First-principles data

r2SCAN+D3(BJ) run on ordered Sn₀.₆Ge₀.₄Se₂ (C2/m, #12), 2D sheet, 1 layer thick finished: mean distance to the closest neighbouring atom = 2.615 angstrom, height difference Δz between the highest and lowest atoms = 3.258 angstrom, length of lattice vector a = 3.733 angstrom, lattice constant b = 32.28 angstrom
SCAN+rVV10 run on GaNiPd (P4/nmm, #129), point defect Ag_Pd, 1 out of 8 (remark: doubtful: it includes the strain energy of another functional's geometry) finished: substitution energy E_sub = 0.80 eV
HSE06 run on AgBiOSe (P4/nmm), neutral Ag interstitial, 32-atom cell, from the pure elements (remark: doubtful: it includes the strain energy of another functional's geometry) finished: formation energy E_f = 2.26 eV
MEAM (force field) run on FeCo2Ni (P3m1) finished: C44 = 67.99 GPa, ν (Hill average) = 0.324